Calculated properties

compound & symmetry & case & experiment & theory & work function Φ [eV] \\
\hline
(110) Ti$_{4}$AgCu surface & P4/mmm, no. 123 & 6.2 Å thick film & - & r2SCAN+rVV10 & 4.08 \\
(11-20) RuIr surface & P-6m2, no. 187 & 9.5 Å thick film & - & revPBE & 4.57 \\
(100) beta-Sn surface & I4$_{1}$/amd, no. 141 & 8.9 Å thick film & work function 4.4 eV ((100) face) & DFT (LDA) & 4.49 \\
(11-20) ZrTiInN surface & P-6m2, no. 187 & 4.8 Å thick film & - & DFT-PBE & 3.59 \\
(110) Ni$_{2}$InSn surface & Fm-3m, no. 225 & 6.7 Å thick film & - & DFT-PBE & 4.44 \\
Ag & - & (001) film, about 12 Å thick, with Cu for the outermost Ag & - & DFT-PBE & 4.39 \\
(10-10) LaPd$_{2}$Zn surface & P6$_{3}$/mmc, no. 194 & 7.6 Å thick film & - & DFT (r2SCAN) & 3.17 \\
(001) Pd$_{3}$Ni surface & C2/c, no. 15 & 4.4 Å thick film & - & DFT (r2SCAN) & 5.07 \\